DFT results

| Compound | Space group | Case | Functional | Remark | Result |
|---|---|---|---|---|---|
| Co2NiAl5 | R-3m | - | MEAM (force field) | - | shear modulus (Hill average) 40.72 GPa; Young's modulus (Hill average) 109.2 GPa; elastic constant C11 174.2 GPa; elastic constant C12 82.68 GPa; elastic constant C13 92.11 GPa; elastic constant C33 148.1 GPa |
| monoclinic NbInO4 | - | uniaxial strain ∥ [100]: +1.6% | r2SCAN meta-GGA | - | hole mass (harmonic mean over directions) 1.942 m_e; energy relative to the unstrained cell 1.356 meV/atom; uniaxial stress, positive in tension 2.417 GPa |
| WAs2 | C2/m | +2.4% biaxial strain in the (100) plane, other dimensions held | r2SCAN meta-GGA | - | reflectance at 589 nm 46.68 %; refractive index at 589 nm 4.337; extinction coefficient at 589 nm 2.013; refractive index at 193 nm 1.719; extinction coefficient at 193 nm 2.984 |
| MoCu6O8 | No. 200 | uniaxially strained by -3.6% along [110], zero transverse strain | r2SCAN meta-GGA | - | calculated band gap 0.00 eV |
| hexagonal HgO | - | - | DFT-LDA | doubtful | hole mass (harmonic mean over directions) 1.906 m_e |
| Ir6NbHf2Sc3 | No. 65 | - | LDA+SOC | - | volume 16.0 Å³/atom |
| Cu4SiGeTe6 | No. 8 | (100) biaxial strain, ε = -1.6% | HSE06 hybrid DFT | - | volume 26.1 Å³/atom |
| PbRhTiLi | No. 216 | in the LiZrRhPb lattice | r2SCAN meta-GGA | - | Poisson's ratio (Hill average) 0.341; longitudinal speed of sound in a polycrystal 3.809 km/s; transverse speed of sound in a polycrystal 1.873 km/s; elastic Debye temperature 241.9 K |